First-principles data

the SrMgCoF$_6$ (10-10) surface in P-31c, No. 163 (top layer Co (out of MgCo), then half a plane of F, half a plane of F, Mg (out of MgCo) and Sr$_2$F$_4$, from the bulk band edges) was studied in r2SCAN+U, where its electron affinity equals 2.03 eV.

The (-112) surface of AgBiFe$_2$O$_6$(O$_2$) in P1, No. 1 (top layer Ag, then O, from the bulk band edges) was studied in HSE06, where its electron affinity equals 5.42 eV.

the KLiYF$_5$ (11-1) surface in P2$_1$/c, No. 14 (top layer 2 F, then K, from the bulk band edges) was studied in HSE06, where its electron affinity equals -0.55 eV.

Within HSE06, the (101) surface of Zr3Pd4Bi2Sb2 in I-42m (ending in half a plane of Bi over Pd, from the bulk band edges) is found to have an electron affinity of 3.81 eV.

the Sr$_3$Te$_2$S (10-12) surface in P-3m1, No. 164 (top layer Sr$_3$Te$_2$S, then Sr$_3$Te$_2$S, from the bulk band edges) was studied in r2SCAN+rVV10, where its electron affinity equals 2.51 eV.

Within HSE06, the Ba$_2$Sn$_3$O$_8$ (31-1) surface in C2/m, No. 12 (top layer O, then O and Sn, from the bulk band edges) is found to have an electron affinity of 3.04 eV.

Within HSE06, the (100) surface of In4Te3 in Pnnm (ending in In over In and InTe3, from the bulk band edges) is found to have an electron affinity of 3.71 eV.

Within HSE06, the V$_4$OF$_{11}$ (010) surface in P1, No. 1 (top layer 2 F, then V$_2$OF, from the bulk band edges) is found to have an electron affinity of 5.88 eV.

The (10-14) surface of 15R-ZnS in R3m (ending in Zn over S, from the bulk band edges) was studied in r²SCAN, where its electron affinity equals 3.43 eV. Experiment gives ZnS (cubic, F-43m) an electron affinity of 3.9 eV (298 K).

the double perovskite Sr$_2$InTaO$_6$ (001) surface (top layer 2 O, then InTa, from the bulk band edges) was studied in HSE06, where its electron affinity equals 1.09 eV.

The (010) surface of arsenopyrite-type RhP2 in P21/c (ending in P over Rh, from the bulk band edges) was studied in r²SCAN, where its electron affinity equals 5.14 eV.

Within r²SCAN, the Ba$_2$InRuO$_6$ (100) surface in Fm-3m, No. 225 (top layer InRuO$_4$, then O, from the bulk band edges) is found to have an electron affinity of 4.22 eV.

the Mg$_5$Se$_4$S (001) surface in Immm, No. 71 (top layer half a plane of MgSe, then MgSe, from the bulk band edges) was studied in r²SCAN, where its electron affinity equals 2.87 eV.

Within HSE06, the C$_8$H$_4$ClN$_2$OTl (012) surface in P2$_1$/c, No. 14 (top layer H, then 2 H (out of TlH$_2$), Tl (out of TlH$_2$) and C, from the bulk band edges) is found to have an electron affinity of 2.19 eV.

the Gd$_4$Zr$_3$O$_{12}$ (21-3) surface in P1, No. 1 (top layer Gd$_4$Zr$_3$O$_9$, then 3 O, from the bulk band edges) was studied in r²SCAN, where its electron affinity equals 1.32 eV.

Within r²SCAN, the triclinic Sr$_2$V$_2$O$_7$ (010) surface (top layer O, then 2 O, from the bulk band edges) is found to have an electron affinity of 3.95 eV.